Calculated properties

Q: What does PET-OMat-S (machine-learned potential) give for the (110) TiMnIrSn surface (F-43m, #216) (d_slab = 8.7 Å)?
A: The E_surf is 1.55 J/m^2.

Q: What does r2SCAN give for Ti2Pt3Cu3 (R32, #155)?
A: The lattice constant a is 7.034 Å, the unit-cell edge length c is 8.006 Å, the ρ_calc is 12.66 g/cm³, the mean nearest-neighbour distance is 2.509 Å and the min. internuclear distance is 2.469 Å.

Q: What does HSE06 give for an Ag substitutional on Mg (Ag_Mg) in CaMgScIn (F-43m, #216) (1 out of 8)?
A: The mean density of states in a window of roughly ±0.4 eV centred on EF is 0.443 states/eV per atom.

Task: estimate the PBEsol result for the (100) RuCoNi surface (C2/m, #12) (d_slab = 15.7 Å).
Answer: magnetic moment 0.41 μB/atom

Task: estimate the LDA result for the (100) surface of Sc2Zn (I4/mmm) (6.5 Å film).
Answer: work function φ 2.64 eV

Q: What does HISS give for the (010) KAsF6 surface (C2/m, #12) (d_slab = 15.4 Å)?
A: The calculated energy band gap is 9.56 eV.

Q: What does r2SCAN give for a Ta substitutional on Ni (Ta_Ni) in fluorite-type NiSi2 (1 out of 8)?
A: The mean density of states in a window of roughly ±0.4 eV centred on EF is 0.338 states/eV per atom.

Q: What does PBEsol+D3(BJ) give for neutral Rb on the Cs site (Rb_Cs) in CsRbHgTe (F-43m, #216) (32-atom host supercell, chemical potentials taken from the elemental phases) (remark: doubtful: it includes the strain energy of another functional's geometry)?
A: The formation enthalpy is 0.17 eV.

Q: What does PBEsol give for the (100) Ca2Sc2Sb2P surface (I4/mmm, #139) (d_slab = 4.8 Å)?
A: The work function φ is 3.00 eV.

Task: estimate the BEEF-vdW result for Hf3Ti5N8 (R-3m, #166).
Answer: mean density of states in a window of roughly ±0.4 eV centred on EF 0.398 states/eV per atom

Task: estimate the r²SCAN+rVV10 result for a Ti substitutional on Y (Ti_Y) in SrYF5 (C2/c, #15) (1 out of 4) (remark: doubtful: it includes the strain energy of another functional's geometry).
Answer: energy of substitution 3.52 eV

Q: What does HISS+SOC give for the (100) surface of Tl2HgSnTe4 (I-42m) (16.8 Å film)?
A: The calculated energy band gap is 1.13 eV.

Task: estimate the optB88-vdW result for a N substitutional on S (N_S) (site 2 of 3) in Pt4S3Se4Te (P1, #1) (1 out of 6) (remark: doubtful: it includes the strain energy of another functional's geometry).
Answer: energy of substitution 3.53 eV

Task: estimate the LDA result for the (10-10) TiCoSn surface (P6_3/mmc, #194) (d_slab = 11.4 Å) (remark: doubtful: it includes the strain energy of another functional's geometry).
Answer: E_surf 2.22 J/m^2

Task: estimate the PBEsol result for a neutral vacant Pt site (Va_Pt) (12-fold site) in CaPt5Sb (P-1, #2) (42-atom simulation cell).
Answer: average outward movement of the atoms coordinating the defect site -0.038 Å and largest host-atom relaxation distance 0.248 Å

Task: estimate the r²SCAN+rVV10 result for Bi substituting for Ru in 4H-BaRuO3 (P63/mmc) (1 in 8).
Answer: mean density of states in a window of roughly ±0.4 eV centred on EF 0.585 states/eV per atom

Task: estimate the BLYP result for rock-salt InP (Fm-3m).
Answer: mean density of states in a window of roughly ±0.4 eV centred on EF 0.536 states/eV per atom

Q: What does OFR2 give for a neutral vacant Mo site (Va_Mo) (site 2 of 3) in Nb6Mo5Al (C2/m, #12) (24-atom host supercell, chemical potentials taken from the elemental phases) (remark: doubtful: it includes the strain energy of another functional's geometry)?
A: The formation enthalpy is 3.00 eV.

Task: estimate the TASK result for the (11-20) KNaGe2As2 surface (P3m1, #156) (d_slab = 7.6 Å).
Answer: ionization potential (IP) 2.73 eV

Q: What does PBEsol+SOC give for a sheet of Pt3Se4Te2 (remark: doubtful)?
A: The electron affinity χ is 4.03 eV.

Q: What does HSE03 give for the (001) CaBi2O4 surface (C2/m, #12) (d_slab = 12.2 Å)?
A: The calculated smallest direct gap is 3.182 eV.

Q: What does PET-OMAD-S (machine-learned potential) give for a neutral vacant Si site (Va_Si) (4-fold site) in YPtSi2 (P2_1/m, #11) (32-atom host supercell, chemical potentials taken from the elemental phases)?
A: The formation enthalpy is 1.57 eV.

Task: estimate the vdW-DF-cx result for the (100) CoPtPdNi surface (I-4m2, #119) (d_slab = 7.5 Å) (remark: doubtful: it includes the strain energy of another functional's geometry).
Answer: E_surf 2.57 J/m^2

Q: What does r2SCAN give for the (100) surface of V3Ru4Ni (I4/mmm) (8.4 Å film)?
A: The E_surf is 2.75 J/m^2.